Computed values

compound, functional, remark, activation barrier from the adsorbed reactant [eV]
CH3CH2CHC(ads) → CH3CHCHC(ads) + H(ads) on the Rh(111) surface, RPBE//rev-vdW-DF2, -, 0.90
CH2CCHC(ads) → CHCCHC(ads) + H(ads) on the Ru(10-15) surface, rev-vdW-DF2, this method missed its lab check, 0.84
IrO(CH2CHCHCH2)(ads) → Ir(CH2CHCHCH2)(ads) + O(ads) on the Ir(211) surface, r²SCAN+rVV10//rev-vdW-DF2, "the same calculation in rev-vdW-DF2 missed its lab check; the barrier may be far too high, as the path may not begin at the reactant's lowest pose", 0.69
AlF2(ads) → AlF(ads) + F(ads) on the Mo(110) surface, RPBE//rev-vdW-DF2, -, 0.56
decomposition of SiH2* into SiH* and H* over the Mo/Si-terminated (110) facet of MoSi2 in its tetragonal phase, optB88-vdW//rev-vdW-DF2, "the same calculation in rev-vdW-DF2 missed its lab check; only an estimate, as no saddle converged", 0.11
MoO(NH)(OH)* dissociation to Mo(NH)(OH)* and O* on the Mo/N termination of β-Mo2N(001), rev-vdW-DF2, this method missed its lab check, 0.90
the reaction SiF2CH3* → CH3* + SiF2* on Si-terminated C54-TiSi2(111), RPBE//rev-vdW-DF2, -, 0.72